La3Se2S (space group Immm, orthorhombic); PW91 (remark: doubtful: it includes the strain energy of another functional's geometry); E_mix (ref. LaS and LaSe, both Fm-3m) 6.838 meV/atom